Relaxed structures from a DFT study of CN adsorbed on Ni-terminated δ-Ni2Si(100) (axes b < a < c) precovered with 7.6 Si per nm²

They can include metastable forms and reference structures, such as a clean host or a free molecule. Learned potentials proposed many of the starting structures, and made any amorphous part.

A slab (CNNi48Si32), relaxed in rev-vdW-DF2 with the first 32 atoms held:
82
Lattice="10.2355 0 0 -0.551 10.2207 0 0 0 25" pbc="T T F"
Ni 0.311 1.679 6
Ni 7.85 4.234 6
Ni 5.154 6.789 6
Ni 2.457 9.344 6
Ni 4.737 0.949 6.646
Ni 2.041 3.504 6.646
Ni 9.58 6.059 6.646
Ni 6.883 8.614 6.646
Si 9.008 0.055 6.872
Si 6.311 2.61 6.872
Si 3.615 5.165 6.872
Si 0.918 7.72 6.872
Si 2.542 1.332 7.232
Si -0.155 3.887 7.232
Si 7.384 6.443 7.232
Si 4.687 8.998 7.232
Ni 8.507 2.226 7.459
Ni 5.81 4.782 7.459
Ni 3.114 7.337 7.459
Ni 0.417 9.892 7.459
Ni 6.777 0.401 8.104
Ni 4.081 2.956 8.104
Ni 1.384 5.511 8.104
Ni 8.923 8.067 8.104
Ni 0.762 2.154 8.508
Ni 8.3 4.709 8.508
Ni 5.604 7.264 8.508
Ni 2.907 9.819 8.508
Ni 9.268 0.329 9.154
Ni 6.571 2.884 9.154
Ni 3.874 5.439 9.154
Ni 1.178 7.994 9.154
Si 5.009 1.232 9.321
Si 2.307 3.79 9.303
Si 7.139 8.895 9.285
Si 9.863 6.336 9.353
Si 8.764 2.499 9.712
Si 6.056 5.059 9.723
Si 3.356 7.6 9.734
Si 0.674 10.159 9.731
Ni 2.811 1.604 9.895
Ni 0.107 4.151 9.928
Ni 7.644 6.724 9.895
Ni 4.935 9.266 9.913
Ni 7.236 0.941 10.664
Ni 4.554 3.495 10.673
Ni 1.867 6.051 10.701
Ni 9.492 8.488 10.661
Ni 7.757 4.145 11.025
Ni 0.24 1.635 11.073
Ni 5.088 6.73 11.058
Ni 2.391 9.289 11.057
Ni 2.042 3.468 11.528
Ni 6.823 8.625 11.526
Ni 4.753 0.884 11.571
Ni 9.503 5.946 11.582
Si 8.453 10.181 11.865
Si 2.537 1.296 12.141
Si 6.201 2.568 12.107
Si 7.318 6.44 12.136
Si -0.139 3.787 12.21
Si 3.539 5.092 12.211
Si 4.674 8.97 12.212
Si 0.812 7.609 12.288
Ni 8.463 2.202 12.59
Ni 5.811 4.78 12.618
Ni 3.101 7.353 12.633
Ni 0.411 9.926 12.608
Ni 8.795 7.972 13.039
Ni 3.947 2.829 13.099
Ni 1.285 5.365 13.092
Ni 6.792 0.357 13.296
Si 7.903 4.32 13.483
Si 5.082 6.724 13.583
Si 2.414 9.334 13.561
Si 0.264 1.546 13.778
Si 4.612 0.865 14.037
Si 1.897 3.368 14.034
Si 6.778 8.407 13.987
Si 9.556 6.053 14.075
C 8.169 1.055 14.318
N 9.166 1.134 15.024

A slab (CNNi48Si32), relaxed in rev-vdW-DF2 with the first 32 atoms held:
82
Lattice="10.2355 0 0 -0.551 10.2207 0 0 0 25" pbc="T T F"
Ni 0.311 1.679 6
Ni 7.85 4.234 6
Ni 5.154 6.789 6
Ni 2.457 9.344 6
Ni 4.737 0.949 6.646
Ni 2.041 3.504 6.646
Ni 9.58 6.059 6.646
Ni 6.883 8.614 6.646
Si 9.008 0.055 6.872
Si 6.311 2.61 6.872
Si 3.615 5.165 6.872
Si 0.918 7.72 6.872
Si 2.542 1.332 7.232
Si -0.155 3.887 7.232
Si 7.384 6.443 7.232
Si 4.687 8.998 7.232
Ni 8.507 2.226 7.459
Ni 5.81 4.782 7.459
Ni 3.114 7.337 7.459
Ni 0.417 9.892 7.459
Ni 6.777 0.401 8.104
Ni 4.081 2.956 8.104
Ni 1.384 5.511 8.104
Ni 8.923 8.067 8.104
Ni 0.762 2.154 8.508
Ni 8.3 4.709 8.508
Ni 5.604 7.264 8.508
Ni 2.907 9.819 8.508
Ni 9.268 0.329 9.154
Ni 6.571 2.884 9.154
Ni 3.874 5.439 9.154
Ni 1.178 7.994 9.154
Si 5.006 1.233 9.286
Si 2.317 3.795 9.324
Si 9.852 6.347 9.314
Si 7.159 8.906 9.324
Si 8.755 2.487 9.731
Si 6.057 5.044 9.731
Si 3.358 7.595 9.736
Si 0.662 10.15 9.736
Ni 2.798 1.604 9.89
Ni 0.103 4.156 9.898
Ni 7.639 6.714 9.898
Ni 4.945 9.268 9.89
Ni 7.282 0.918 10.696
Ni 4.57 3.488 10.696
Ni 1.877 6.023 10.689
Ni 9.408 8.586 10.69
Ni 2.39 9.274 11.037
Ni 0.224 1.582 11.064
Ni 7.758 4.137 11.065
Ni 5.062 6.697 11.064
Ni 4.711 0.921 11.498
Ni 1.99 3.428 11.534
Ni 9.519 5.995 11.526
Ni 6.809 8.559 11.534
Si 2.511 1.255 12.145
Si 4.612 8.964 12.145
Si 6.226 2.52 12.226
Si 10.028 3.826 12.153
Si 7.326 6.387 12.153
Si 0.813 7.609 12.211
Si 3.504 5.055 12.256
Si 8.353 10.159 12.256
Ni 8.499 2.198 12.649
Ni 5.783 4.772 12.648
Ni 3.08 7.351 12.605
Ni 0.434 9.859 12.606
Ni 6.604 0.266 13.091
Ni 3.955 2.776 13.091
Ni 1.242 5.353 13.078
Ni 8.772 7.917 13.078
Si 0.303 1.623 13.56
Si 7.814 4.196 13.566
Si 5.098 6.778 13.559
Si 2.287 9.165 13.845
Si 4.521 0.72 13.953
Si 1.96 3.393 14.037
Si 9.482 5.956 14.034
Si 6.776 8.528 14.037
C 1.784 8.627 15.55
N 1.481 8.301 16.629

A slab (CNNi48Si32), relaxed in rev-vdW-DF2 with the first 32 atoms held:
82
Lattice="10.2355 0 0 -0.551 10.2207 0 0 0 25" pbc="T T F"
Ni 0.311 1.679 6
Ni 7.85 4.234 6
Ni 5.154 6.789 6
Ni 2.457 9.344 6
Ni 4.737 0.949 6.646
Ni 2.041 3.504 6.646
Ni 9.58 6.059 6.646
Ni 6.883 8.614 6.646
Si 9.008 0.055 6.872
Si 6.311 2.61 6.872
Si 3.615 5.165 6.872
Si 0.918 7.72 6.872
Si 2.542 1.332 7.232
Si -0.155 3.887 7.232
Si 7.384 6.443 7.232
Si 4.687 8.998 7.232
Ni 8.507 2.226 7.459
Ni 5.81 4.782 7.459
Ni 3.114 7.337 7.459
Ni 0.417 9.892 7.459
Ni 6.777 0.401 8.104
Ni 4.081 2.956 8.104
Ni 1.384 5.511 8.104
Ni 8.923 8.067 8.104
Ni 0.762 2.154 8.508
Ni 8.3 4.709 8.508
Ni 5.604 7.264 8.508
Ni 2.907 9.819 8.508
Ni 9.268 0.329 9.154
Ni 6.571 2.884 9.154
Ni 3.874 5.439 9.154
Ni 1.178 7.994 9.154
Si 5.017 1.241 9.321
Si 2.316 3.798 9.333
Si 7.158 8.905 9.314
Si 9.86 6.355 9.373
Si 8.752 2.485 9.718
Si 6.06 5.041 9.719
Si 3.37 7.601 9.72
Si 0.663 10.156 9.724
Ni 2.802 1.612 9.887
Ni 0.099 4.16 9.903
Ni 7.646 6.712 9.9
Ni 4.946 9.272 9.902
Ni 1.869 6.033 10.639
Ni 7.268 0.922 10.706
Ni 4.578 3.487 10.717
Ni 9.419 8.581 10.696
Ni 0.189 1.556 11.098
Ni 7.717 4.09 11.093
Ni 5.035 6.655 11.084
Ni 2.342 9.218 11.071
Ni 4.658 0.873 11.53
Ni 1.97 3.417 11.543
Ni 6.814 8.539 11.524
Ni 9.462 5.948 11.598
Si 2.468 1.21 12.106
Si 9.973 3.748 12.116
Si 7.25 6.369 12.124
Si 6.178 2.474 12.249
Si 3.509 5.028 12.245
Si 0.777 7.589 12.222
Si 4.608 8.908 12.151
Si 8.327 10.138 12.237
Ni 3.057 7.283 12.639
Ni 8.454 2.168 12.712
Ni 5.779 4.733 12.71
Ni 0.374 9.848 12.663
Ni 1.232 5.318 12.954
Ni 6.603 0.23 13.086
Ni 3.89 2.773 13.11
Ni 8.756 7.896 13.095
Si 0.226 1.58 13.614
Si 7.809 4.166 13.601
Si 5.066 6.721 13.599
Si 2.395 9.27 13.576
Si 4.604 0.803 14.035
Si 6.729 8.482 14.019
Si 1.929 3.237 14.096
Si 9.352 6.002 14.144
C 0.691 5.09 14.759
N 1.214 4.246 15.512

A slab (CNNi48Si32), relaxed in rev-vdW-DF2 with the first 32 atoms held:
82
Lattice="10.2355 0 0 -0.551 10.2207 0 0 0 25" pbc="T T F"
Ni 0.311 1.679 6
Ni 7.85 4.234 6
Ni 5.154 6.789 6
Ni 2.457 9.344 6
Ni 4.737 0.949 6.646
Ni 2.041 3.504 6.646
Ni 9.58 6.059 6.646
Ni 6.883 8.614 6.646
Si 9.008 0.055 6.872
Si 6.311 2.61 6.872
Si 3.615 5.165 6.872
Si 0.918 7.72 6.872
Si 2.542 1.332 7.232
Si -0.155 3.887 7.232
Si 7.384 6.443 7.232
Si 4.687 8.998 7.232
Ni 8.507 2.226 7.459
Ni 5.81 4.782 7.459
Ni 3.114 7.337 7.459
Ni 0.417 9.892 7.459
Ni 6.777 0.401 8.104
Ni 4.081 2.956 8.104
Ni 1.384 5.511 8.104
Ni 8.923 8.067 8.104
Ni 0.762 2.154 8.508
Ni 8.3 4.709 8.508
Ni 5.604 7.264 8.508
Ni 2.907 9.819 8.508
Ni 9.268 0.329 9.154
Ni 6.571 2.884 9.154
Ni 3.874 5.439 9.154
Ni 1.178 7.994 9.154
Si 5.012 1.241 9.317
Si 2.314 3.793 9.315
Si 9.856 6.349 9.317
Si 7.157 8.903 9.304
Si 8.755 2.484 9.727
Si 6.051 5.041 9.734
Si 3.36 7.591 9.734
Si 0.66 10.153 9.727
Ni 2.796 1.6 9.896
Ni 0.099 4.155 9.896
Ni 7.639 6.714 9.888
Ni 4.944 9.267 9.888
Ni 7.27 0.922 10.688
Ni 4.567 3.469 10.695
Ni 1.87 6.024 10.695
Ni 9.416 8.587 10.689
Ni 0.206 1.568 11.076
Ni 7.744 4.117 11.067
Ni 5.074 6.705 11.097
Ni 2.345 9.232 11.067
Ni 4.662 0.868 11.52
Ni 1.971 3.43 11.521
Ni 9.503 5.979 11.52
Ni 6.84 8.569 11.5
Si 7.31 6.353 12.126
Si 4.602 8.919 12.126
Si 2.468 1.262 12.151
Si 6.19 2.472 12.239
Si 10.014 3.81 12.151
Si 3.487 5.031 12.247
Si 0.786 7.592 12.239
Si 8.353 10.165 12.259
Ni 5.774 4.74 12.637
Ni 3.074 7.298 12.637
Ni 8.468 2.199 12.654
Ni 0.391 9.852 12.654
Ni 6.631 0.181 13.056
Ni 3.924 2.776 13.082
Ni 1.213 5.346 13.082
Ni 8.71 7.909 13.056
Si 0.253 1.617 13.585
Si 7.8 4.193 13.575
Si 5.072 6.703 13.598
Si 2.419 9.292 13.575
Si 4.658 0.811 14.029
Si 1.922 3.379 14.025
Si 9.447 5.973 14.029
Si 6.728 8.45 14.092
C 6.884 8.618 15.927
N 6.992 8.734 17.083

A slab (CNNi48Si32), relaxed in rev-vdW-DF2 with the first 32 atoms held:
82
Lattice="10.2355 0 0 -0.551 10.2207 0 0 0 25" pbc="T T F"
Ni 0.311 1.679 6
Ni 7.85 4.234 6
Ni 5.154 6.789 6
Ni 2.457 9.344 6
Ni 4.737 0.949 6.646
Ni 2.041 3.504 6.646
Ni 9.58 6.059 6.646
Ni 6.883 8.614 6.646
Si 9.008 0.055 6.872
Si 6.311 2.61 6.872
Si 3.615 5.165 6.872
Si 0.918 7.72 6.872
Si 2.542 1.332 7.232
Si -0.155 3.887 7.232
Si 7.384 6.443 7.232
Si 4.687 8.998 7.232
Ni 8.507 2.226 7.459
Ni 5.81 4.782 7.459
Ni 3.114 7.337 7.459
Ni 0.417 9.892 7.459
Ni 6.777 0.401 8.104
Ni 4.081 2.956 8.104
Ni 1.384 5.511 8.104
Ni 8.923 8.067 8.104
Ni 0.762 2.154 8.508
Ni 8.3 4.709 8.508
Ni 5.604 7.264 8.508
Ni 2.907 9.819 8.508
Ni 9.268 0.329 9.154
Ni 6.571 2.884 9.154
Ni 3.874 5.439 9.154
Ni 1.178 7.994 9.154
Si 2.319 3.789 9.324
Si 9.853 6.347 9.313
Si 7.159 8.903 9.3
Si 5.013 1.253 9.376
Si 8.759 2.486 9.725
Si 6.063 5.038 9.717
Si 3.359 7.611 9.723
Si 0.67 10.156 9.716
Ni 2.802 1.6 9.92
Ni 0.113 4.154 9.898
Ni 7.64 6.713 9.892
Ni 4.946 9.289 9.875
Ni 7.253 0.932 10.684
Ni 4.589 3.463 10.714
Ni 1.873 6.038 10.679
Ni 9.423 8.591 10.694
Ni 0.21 1.561 11.079
Ni 7.742 4.116 11.067
Ni 5.045 6.665 11.054
Ni 2.353 9.259 11.098
Ni 9.497 5.973 11.517
Ni 6.817 8.533 11.505
Ni 4.643 0.901 11.632
Ni 1.996 3.421 11.551
Si 10.004 3.805 12.137
Si 7.313 6.367 12.145
Si 4.625 8.875 12.069
Si 2.444 1.255 12.179
Si 6.204 2.491 12.238
Si 3.503 5.087 12.164
Si 0.789 7.596 12.193
Si 8.341 10.149 12.194
Ni 3.075 7.315 12.641
Ni 8.463 2.185 12.653
Ni 5.782 4.756 12.659
Ni 0.373 9.851 12.694
Ni 6.641 0.197 13.041
Ni 1.218 5.385 13.057
Ni 8.766 7.901 13.067
Ni 3.888 2.91 13.154
Si 0.21 1.588 13.604
Si 7.813 4.189 13.566
Si 5.1 6.75 13.568
Si 2.345 9.23 13.629
Si 1.741 3.426 14.005
Si 9.456 5.951 14.03
Si 6.778 8.479 14.03
Si 4.73 0.477 14.092
C 4.232 2.416 14.844
N 4.54 1.559 15.646
